the aqueous cleavage of the V-O bond of VO(OH)2-OVO(OH)2 (a cluster model of V2O5) by water, 3 further explicit waters, in pure water, hydrolysis by r²SCAN-D4/SMD//B3LYP-D4 (remark: this method missed its lab check; the metal has fewer neighbors than in many solids, so may react far more easily than its film; the metal may hold too few waters; ωB97M-V's barriers on metals are below measured ones; forms with a further bridge, which can be much lower, were left out) -> Gibbs energy barrier at 25 °C (largest rise from the reactants or any minimum reached first) 48.3 kJ/mol, log10 of the Eyring rate per bond in s⁻¹ (25 °C, in pure water) 4.3
reaction SiH3CH3* → CH3* + SiH3* on Ni/Si-terminated NiSi(111) precovered with 5.2 CH3 per nm², slab area 1.16 × 10⁻¹⁴ cm² per cell by harmonic transition-state theory on RPBE//rev-vdW-DF2 (remark: the barrier may be too high, as the path starts above the reactants' lowest state; the layer rearranges into a higher form than its reference, and a lower one may exist) -> log10 of the backward rate constant in s⁻¹ (300 °C, per site at unit coverages) 1.6, log10 of the reaction probability per collision from the gas (300 °C, if the layer doesn't block it) -27.9
a-Si<sub>3</sub>N<sub>4</sub> with 4.3 NH<sub>2</sub>/nm² and 4.3 NH/nm², etch step (*N)2SiF2 + HF(g) + NH3(g) → (*N)SiF3 + *NH + NH3(g) (HF breaking the Si-N back bond, with NH3 as the proton's relay; once the site has reacted with 1 HF), attack on the 1.71 Å bond of the Si with pre-reaction bonds to F (1.59, 1.60 Å) and N (1.71, 1.73 Å), in a cell of 1.16 nm² by HSE06-D3(BJ)//r²SCAN+rVV10 (remark: not checked against measurements; its edge-sharing tetrahedra may be unusually reactive; one patch of a glass that a learned potential made; one site of one small amorphous model; the surface is metastable, as it has a lower form) -> reaction energy (from the separated reactants to the separated products) -0.82 eV, reaction energy (from the separated reactants to the adsorbed products, before desorption) -1.10 eV
TiAlN<sub>2</sub> (space group I4<sub>1</sub>/amd), phosphorus trapped by the titanium vacancy, 3 N adjacent to P, one Al relocated from its regular position to one of the Ti sites, including the cost of creating the vacancy, reference states: gaseous P2 for P, pure Ti for the removed atom by RPBE on rescaled r²SCAN geometries (remark: not checked against measurements) -> solution energy (without zero-point energy) 4.99 eV, solution energy (with zero-point energy from r2SCAN) 5.04 eV